Computed values

C-type O3Sc2, zirconium incorporated on the scandium sublattice (ZrSc), charge -1, on the Sc site with 6 O at 2.08 to 2.16 Å / r2SCAN (remark: such values missed their lab check, which had only other elements) / initial-state Sc 2p binding-energy shift from the perfect crystal (one atom 3.2 Å from the defect's centre) -0.16 eV / initial-state Sc 2p binding-energy shift from the perfect crystal (one atom 3.3 Å from the defect's centre, the lower in value of 2 sorts there) -0.30 eV / initial-state Sc 2p binding-energy shift from the perfect crystal (mean over 2 atoms 3.3 Å from the defect's centre, the higher in value of 2 sorts there) -0.15 eV / initial-state Sc 2p binding-energy shift from the perfect crystal (mean over 2 atoms 3.4 Å from the defect's centre, the 3rd highest in value of 3 sorts there) -0.78 eV / initial-state Sc 2p binding-energy shift from the perfect crystal (one atom 3.4 Å from the defect's centre, the 2nd highest in value of 3 sorts there) -0.55 eV / initial-state Sc 2p binding-energy shift from the perfect crystal (mean over 2 atoms 3.4 Å from the defect's centre, the highest in value of 3 sorts there) -0.07 eV